Simulation summary

1. Fe3NbP6O24 (R3, No. 146): r2SCAN+U worst-axis resistivity scaling figure of merit ρ0 × λ 353 ×10⁻¹⁶ Ω m², transport spin polarisation -100 %
2. Ga2Pt4HfSc (P-6m2, No. 187): r²SCAN worst-axis resistivity scaling figure of merit ρ0 × λ 36.9 ×10⁻¹⁶ Ω m²
3. Pd3NbTi4 (P4/mmm, No. 123): r²SCAN worst-axis resistivity scaling figure of merit ρ0 × λ 27.8 ×10⁻¹⁶ Ω m²
4. Y2Pd2Pt4Si (I4/mmm): r²SCAN worst-axis resistivity scaling figure of merit ρ0 × λ 19.9 ×10⁻¹⁶ Ω m²